DFT results

Q: What does PBE give for a Ru substitutional on Ga (site 2 of 4) in ordered In0.375Ga0.5Al0.125P (space group Pm, No. 6) (1/8 substitution)?
A: The lattice constant a is 6.961 Å, the lattice constant b is 4.008 Å, the lattice constant c is 13.21 Å, the mean distance from the doped site to its 4 nearest neighbours is 2.292 Å and the change in volume per atom is -0.685 %.